Compound  Symmetry  System  Method  Result  experimental value
Cu2SiS3  Cmc21  B substituting for Si, 1 in 6  r2SCAN  length of lattice vector a 10.80 Å; lattice parameter b 6.315 Å; c 6.009 Å; doped-site bond distance d$_{avg}$, averaged over the 4 nearest neighbours 1.972 Å; relative change in volume per atom -2.123 %  -
Ti$_{12}$Zn$_{11}$CoN$_4$  R-3m, no. 166  -  r2SCAN  length of lattice vector a 7.997 Å; c 19.81 Å  -
YScPd$_4$Sn$_2$  R-3m, no. 166  indium atom occupying a tin lattice site (InSn), 1 in every 8 substituted  r2SCAN  length of lattice vector a 4.658 Å; c 23.59 Å; doped-site bond distance d$_{avg}$, averaged over the 14 nearest neighbours 3.066 Å; relative change in volume per atom -0.113 %  -
c-zirconium(IV) nitride  I-43d, no. 220  strontium atom occupying a zirconium lattice site (SrZr), 1 in every 12 substituted  r2SCAN  length of lattice vector a 6.833 Å; doped-site bond distance d$_{avg}$, averaged over the 8 nearest neighbours 2.514 Å; relative change in volume per atom 2.519 %  -
ordered In$_{0.875}$Ga$_{0.125}$Te$_{0.5}$Se$_{0.5}$  Pm, no. 6  sulfur atom occupying a tellurium lattice site (STe) (site 1 of 4), 1 in every 8 substituted  r2SCAN+D3(BJ)  length of lattice vector a 7.114 Å; lattice parameter b 4.113 Å; c 17.30 Å; doped-site bond distance d$_{avg}$, averaged over the 3 nearest neighbours 2.542 Å; relative change in volume per atom -1.609 %  -
BaGaAlS$_4$  P4/nbm, no. 125  -  r2SCAN  length of lattice vector a 7.816 Å; c 5.951 Å  -
alpha-ferric oxide  R-3c, no. 167  -  r2SCAN  length of lattice vector a 5.097 Å; c 13.77 Å; ρ 5.136 g cm⁻³; mean nearest-neighbor separation 1.967 Å; shortest interatomic distance d$_{min}$ 1.967 Å  a = 5.04, c = 13.76 Å (hematite), density 5.3 g/cm³ (haematite, specific gravity)
SnGe9Si2  P-4m2  -  r2SCAN  length of lattice vector a 4.036 Å; c 17.11 Å  -
orthorhombic beryllium silicon nitride  -  arsenic atom occupying a nitrogen lattice site (AsN) (site 2 of 2), 1 in every 32 substituted  HSE06  length of lattice vector a 5.011 Å; lattice parameter b 5.787 Å; c 4.713 Å; doped-site bond distance d$_{avg}$, averaged over the 4 nearest neighbours 2.080 Å; relative change in volume per atom 3.172 %  -
NbSn$_4$S$_6$Se$_4$  P3m1, no. 156  -  r2SCAN+D3(BJ)  length of lattice vector a 3.668 Å; c 30.23 Å  -
GdCuO$_2$  -  thin film exposing the (11-20) face, ~7 Å thick, indexed on the ordered crystal's axes  PBEsol  length of lattice vector a 5.995 Å; lattice parameter b 6.218 Å; mean nearest-neighbor separation 1.886 Å; vertical distance between the top and bottom atoms 5.190 Å  -
CdSb2  P-3m1  P substituting for Sb, 1 in 18  r2SCAN  length of lattice vector a 4.165 Å; c 5.540 Å; doped-site bond distance d$_{avg}$, averaged over the 6 nearest neighbours 2.837 Å; relative change in volume per atom -1.770 %  -
Zr$_4$AlN$_3$  P6$_3$/mmc, no. 194  oxygen atom occupying a nitrogen lattice site (ON) (site 1 of 2), 1 in every 18 substituted  r2SCAN  length of lattice vector a 3.241 Å; c 25.03 Å; doped-site bond distance d$_{avg}$, averaged over the 6 nearest neighbours 2.385 Å; relative change in volume per atom 0.108 %  -
Mg$_3$Pd$_2$Ag$_3$  P-62m, no. 189  -  r2SCAN  length of lattice vector a 7.278 Å; c 2.993 Å; ρ 7.371 g cm⁻³; mean nearest-neighbor separation 2.748 Å; shortest interatomic distance d$_{min}$ 2.668 Å  -
Rb$_2$TiBr$_4$I$_2$  C2/m, no. 12  -  HSE06  length of lattice vector a 13.59 Å; lattice parameter b 7.714 Å; c 7.755 Å; ρ 3.919 g cm⁻³; mean nearest-neighbor separation 2.837 Å; conventional-cell β 124.3 deg  -
Ba$_2$Pt$_3$Ga  Pmm2, no. 25  silicon atom occupying a gallium lattice site (SiGa), 1 in every 4 substituted  r2SCAN  length of lattice vector a 4.268 Å; lattice parameter b 4.633 Å; c 7.903 Å; doped-site bond distance d$_{avg}$, averaged over the 3 nearest neighbours 2.320 Å; relative change in volume per atom -0.552 %  -